Calculated properties

[r²SCANh] Ir5Ta9O30 (C2): calculated E_gap with SO coupling = 2.17 eV, ρ = 10.19 g/cm^3, E_compound − E_competing phases = 152 meV per atom
[r²SCAN, with independent particles] hexagonal FeMoN2 (P63/mmc): k_film(193 nm) = 2.03, Re(ñ) of the film at 193 nm = 2.34, thickness for OD 3 at 193 nm = 51 nm
[r²SCAN+rVV10] SnAs (P63/mmc): total magnetic moment per atom = 0.00 Bohr magnetons per atom
[PBE0] Na4Al2TaNbO10 (Pm): calculated E_gap = 4.87 eV
[r2SCAN] tetragonal KBa2PbTi2Nb2O12 (P-4m2): ρ = 6.40 g/cm^3, E_compound − E_competing phases = 28 meV per atom, cohesion energy = 6.15 eV/atom, electronic density of states at the Fermi level N(E_F) = 0.20 per eV per atom
[r2SCAN] orthorhombic AlSbO4 (Cmmm), temperature: 300: lattice contribution to the thermal conductivity at 300 K, maximized over direction (Boltzmann equation, r2SCAN functional) = 58.40 W m⁻¹ K⁻¹, r2SCAN-BTE orientationally averaged lattice thermal conductivity at 300 K in the isotopically pure limit = 44.39 W m⁻¹ K⁻¹, four-phonon scattering fraction for heat-carrying modes at 300 K from the Boltzmann transport equation with r2SCAN = 2.5 %, κ-weighted median phonon MFP (r2SCAN, BTE, 300 K) = 72.5 nm, lattice thermal conductivity κ_a at 300 K from r2SCAN BTE calculations = 27.69 W m⁻¹ K⁻¹, κ_L along b at 300 K (r2SCAN, phonon BTE) = 45.63 W m⁻¹ K⁻¹
[r²SCAN+U] rhombohedral Bi2CoCrO6 (R3): total magnetic moment per atom = 0.30 Bohr magnetons per atom
[a learned potential, harmonic, on a structure that the potential relaxed and DFT didn't] monoclinic Na2MgMnF6 (P21/m): lowest zone-center optical phonon frequency (MLIP, imaginary shown as negative) = 66 1/cm, MLIP highest zone-center phonon frequency without the non-analytical correction = 499 1/cm, minimum phonon frequency over cell-doubling q-points with a machine-learned interatomic potential (negative values denote imaginary frequencies) = 55 1/cm, most negative phonon frequency (MLIP, 0 if no imaginary modes) = 0 1/cm, highest phonon wavenumber calculated with a machine-learning force field = 548 1/cm, MLIP-predicted mean phonon wavenumber = 257 1/cm
[r²SCAN+rVV10] monoclinic In3AsSe3(310) surface (Cm): surface energy = 0.58 J/m2
[r²SCAN, intrinsic part, bands filled at 300 K] A15 Nb3Au (remark: without its moments): intrinsic spin Hall conductivity calculated with r²SCAN = -757 ħ/e S/cm, σ_SH (r2SCAN, spin ∥ spin current) = 0 ħ/e S/cm
[r2SCAN] monoclinic Cu7S3Cl4 (Cm): formation enthalpy = -0.48 eV/atom
[r²SCAN+U] cubic ErZrRu2(211) surface (Fm-3m): surface energy = 2.25 J/m2
[HSE06 with spin-orbit coupling where it matters, at 300 K] α-GeSe, carriers: electrons: m*_DOS,e (HSE06) = 0.15 mₑ
[r2SCAN] tetragonal Li2HfPt2Au(111) surface (P4/mmm): surface energy = 1.35 J/m2
[r²SCAN+rVV10 with the gap of HSE06, with independent particles] rhombohedral SbSiSe3 (R-3), gap: HSE06, wavelength: 365, period: 100, width: 30, height: 150: Re(ñ) of the film at 365 nm = 3.98, k_film(365 nm) = 2.28
[r2SCAN] monoclinic Be2B2O5 (P21): compression modulus = 199 GPa
[r2SCAN] tetragonal Gd2CrN2 (I4/mmm): total magnetic moment per atom = 0.00 Bohr magnetons per atom
[Boltzmann equation in PET-MAD, on a structure that the potential relaxed and DFT didn't] orthorhombic PtGeS (Pca21), temperature: 300, grain: 20: average phonon thermal conductivity at 300 K from Boltzmann transport with an ML potential = 24.78 W m⁻¹ K⁻¹, lattice contribution to the thermal conductivity at 300 K, maximum over all directions (Boltzmann transport, machine-learnt potential) = 27.43 W m⁻¹ K⁻¹, lattice thermal conductivity along the least conductive direction at 300 K (BTE, machine-learned potential) = 20.84 W m⁻¹ K⁻¹, κ_L anisotropy (max/min) at 300 K from the phonon BTE with an ML potential = 1.32, Tr(κ_L)/3 of the isotope-pure crystal at 300 K from the phonon Boltzmann equation with an ML interatomic potential = 25.73 W m⁻¹ K⁻¹, average phonon linewidth-to-frequency ratio at 300 K from the Boltzmann transport equation with a machine-learned interatomic potential = 0.30 %
[perturbation theory (r²SCAN)] rhombohedral Ba3CaCe3ThAs8 (R-3m), temperature: 600, bands: hse06, carriers: holes, doping: 19: electronic contribution to the dielectric constant as entered in AMSET = 13.7
[HSE06] monoclinic Si7P8 (P21/m): formation enthalpy = -0.16 eV/atom
[HSE06] orthorhombic Be2As2O7 (Pmn21): calculated minimum vertical gap between the valence and conduction bands = 6.24 eV, calculated E_gap with SO coupling = 6.12 eV, ρ = 3.20 g/cm^3, E_compound − E_competing phases = -14 meV per atom
[Boltzmann equation in r²SCAN] AlN, temperature: 300: average lattice thermal conductivity at 300 K from the Boltzmann transport equation with r2SCAN = 336.69 W m⁻¹ K⁻¹, r2SCAN phonon thermal conductivity κ_ph in the direction of poorest heat conduction at 300 K = 312 W m⁻¹ K⁻¹, anisotropy factor κ_lat(max)/κ_lat(min) at T = 300 K from the BTE with the r2SCAN meta-GGA = 1.12, average frequency-normalised phonon linewidth at 300 K (Boltzmann transport, r2SCAN) = 0.20 %, fraction of the phonon thermal conductivity carried by interband tunneling at 300 K (r2SCAN BTE) = 0.00 %; vs experiment: thermal conductivity = 250 W/(m K) (single crystal, 300 K, grown by sublimation)
[r2SCAN] orthorhombic LuPd2Ag2 (Cmmm): total magnetic moment per atom = 0.00 Bohr magnetons per atom
[r2SCAN] Mo3AlGe5 (C2): ρ = 8.36 g/cm^3, E_compound − E_competing phases = 32 meV per atom, cohesion energy = 4.58 eV/atom, electronic density of states at the Fermi level N(E_F) = 0.36 per eV per atom